| formula | space group | system | method | result |
|---|---|---|---|---|
| MgAg2GeS4 (100) | I-4, No. 82 | 8.5 Å film | HSE06 hybrid DFT | electron affinity 4.29 eV |
| CuZnAs (110) | F-43m, No. 216 | 6.1 Å film | DFT-LDA | calculated band gap 0.00 eV |